Computed values

## MoF₅I + HI → MoF₄I₂ + HF (gas-phase protonolysis)
ωB97X-D3(BJ) results
change in entropy from reactants to products at 298 K and 1 bar: -9.0 J/(mol K)
zero-point vibrational energy contribution to the heat of reaction: 5.0 kJ mol⁻¹

## gas-phase reaction HfCpCl3 + SiH(OSiH3)3 → Hf(Si(OSiH3)3)Cl3 + CpH, second reactant: a molecular model of a hydride; surface modeled: silica
ωB97X-D3(BJ) results
remark: the new group bends back onto the metal, which a surface may not allow
change in entropy from reactants to products at 298 K and 1 bar: 7.4 J/(mol K)
zero-point vibrational energy contribution to the heat of reaction: -2.3 kJ mol⁻¹

## gas-phase oxidative addition Rh(EtCp) + CH3CH2I → Rh(C2H5)(EtCp)I
ωB97X-D3(BJ) results
change in entropy from reactants to products at 298 K and 1 bar: -211.6 J/(mol K)
zero-point vibrational energy contribution to the heat of reaction: 5.7 kJ mol⁻¹

## gas-phase protolysis Ir(EtCp)(CO)2 + N2H4 → Ir(NH2NH)(CO)2 + EtCpH, EtCpH: 1-ethylcyclopentadiene
ωB97X-D3(BJ) results
change in entropy from reactants to products at 298 K and 1 bar: 16.6 J/(mol K)
zero-point vibrational energy contribution to the heat of reaction: -1.1 kJ mol⁻¹

## homogeneous gas reaction in which PtCl₂(CO)₂ and Ga(CH₃)₃ swap ligands to yield Pt(CH₃)Cl(CO)₂ and Ga(CH₃)₂Cl
ωB97X-D3(BJ) results
change in entropy from reactants to products at 298 K and 1 bar: 9.3 J/(mol K)
zero-point vibrational energy contribution to the heat of reaction: 4.4 kJ mol⁻¹

## the gas-phase ligand exchange Si(CH2CH3)3(CH3) + Zn(C2H5)2 → Si(CH2CH3)4 + Zn(C2H5)(CH3)
ωB97X-D3(BJ) results
change in entropy from reactants to products at 298 K and 1 bar: -9.0 J/(mol K)
zero-point vibrational energy contribution to the heat of reaction: -0.7 kJ mol⁻¹

## SiH(CH₃)₃ + PH₃ → CH₃Si(CH₃)₂PH₂ + H₂ (gas-phase protonolysis)
ωB97X-D3(BJ) results
change in entropy from reactants to products at 298 K and 1 bar: -20.2 J/(mol K)
zero-point vibrational energy contribution to the heat of reaction: -10.9 kJ mol⁻¹

## the gas-phase abstraction Al(CH3CH(CH3)O)(CH3)2 + CF3 → Al(CH3CH(CH3)O)(CH2)(CH3) + CHF3
ωB97X-D3(BJ) results
change in entropy from reactants to products at 298 K and 1 bar: -8.1 J/(mol K)
zero-point vibrational energy contribution to the heat of reaction: 1.6 kJ mol⁻¹